DFT results

At the transition-state theory on r2SCAN+rVV10 level, the reaction Si-O + NH3 → Si-NH2 + H-O of one molecule with one Si-O bond in amorphous Si36O75H6 cell representing SiO2 with one OH per six silicon atoms (at one 1.61 Å bond picked as typical, with the attacked Si bonded to 4 O, and the leaving O to 2 Si at an angle of 134° to the bond) (remark: not checked against measurements; the glass is a bond-switching model; rough, as the saddle's unstable mode wasn't resolved; no tunnelling or back reaction) shows a log10 of the attempt frequency in s⁻¹ at 25 °C, including the zero-point energy factor of 11.0, a decadic logarithm of the rate coefficient in s⁻¹ for a molecule in the site neighbouring the bond at 400 °C of -5.7, a log10 of the rate in s⁻¹, normalized per bond, at the equilibrium gas loading for 1 bar and 400 °C of -9.8, a log10 of the attempt frequency in s⁻¹ at 400 °C, including the zero-point energy factor of 10.9, a decadic logarithm of the rate coefficient in s⁻¹ for a molecule in the site neighbouring the bond at 900 °C of 1.3 and a log10 of the rate in s⁻¹, normalized per bond, at the equilibrium gas loading for 1 bar and 900 °C of -3.6. According to transition-state theory on r2SCAN+rVV10, the reaction Si-N + HCl → Si-Cl + H-N of one molecule with one Si-N bond in hydrogenated amorphous silicon carbonitride (SiCN:H) with 39% H (modelled as Si36N22C28H54) (at one 1.77 Å bond picked as typical, with the attacked Si bonded to 3 N and 1 C, and the leaving N to 3 Si at angles of 118° and 122° to the bond) (remark: not checked against measurements; the glass is a bond-switching model; the highest of 2 saddles; the molecule is no longer intact at the start; rough, as the saddle's unstable mode wasn't resolved; no tunnelling or back reaction) has a log10 of the attempt frequency in s⁻¹ at 25 °C, including the zero-point energy factor of 12.4, a decadic logarithm of the rate coefficient in s⁻¹ for a molecule in the site neighbouring the bond at 400 °C of 6.4, a log10 of the attempt frequency in s⁻¹ at 400 °C, including the zero-point energy factor of 12.5, a decadic logarithm of the rate coefficient in s⁻¹ for a molecule in the site neighbouring the bond at 900 °C of 9.0 and a log10 of the attempt frequency in s⁻¹ at 900 °C, including the zero-point energy factor of 12.5. According to transition-state theory on r2SCAN+rVV10, the reaction Si-O + H2O → Si-OH + H-O of one molecule with one Si-O bond in non-crystalline Al2SiO5 (at one 1.61 Å bond picked as typical, with the attacked Si bonded to 4 O, and the leaving O to 2 Si at an angle of 144° to the bond) (remark: not checked against measurements; a learned potential made the glass; other bonds change too; the highest of 2 saddles; includes the molecule's move from another atom, where it may react more easily; a higher saddle may lie on the way; no tunnelling or back reaction) has a log10 of the attempt frequency in s⁻¹ at 25 °C, including the zero-point energy factor of 14.9, a log10 of the attempt frequency in s⁻¹ at 400 °C, including the zero-point energy factor of 13.9 and a log10 of the attempt frequency in s⁻¹ at 900 °C, including the zero-point energy factor of 13.6. At the transition-state theory on r2SCAN+rVV10 level, the reaction Si-O + NH3 → Si-NH2 + H-O of one molecule with one Si-O bond in porous carbon-doped oxide (SiCOH) with a methyl-to-silicon ratio of 2:3 (Si27C18O45H54 supercell) (at one 1.62 Å bond picked as typical, with the attacked Si bonded to 3 O and 1 C, and the leaving O to 2 Si at an angle of 152° to the bond) (remark: not checked against measurements; the glass is a bond-switching model; no tunnelling or back reaction) shows a log10 of the attempt frequency in s⁻¹ at 25 °C, including the zero-point energy factor of 11.4, a decadic logarithm of the rate coefficient in s⁻¹ for a molecule in the site neighbouring the bond at 400 °C of -3.5, a log10 of the rate in s⁻¹, normalized per bond, at the equilibrium gas loading for 1 bar and 400 °C of -6.4, a log10 of the attempt frequency in s⁻¹ at 400 °C, including the zero-point energy factor of 10.9, a decadic logarithm of the rate coefficient in s⁻¹ for a molecule in the site neighbouring the bond at 900 °C of 2.4 and a log10 of the rate in s⁻¹, normalized per bond, at the equilibrium gas loading for 1 bar and 900 °C of -1.3.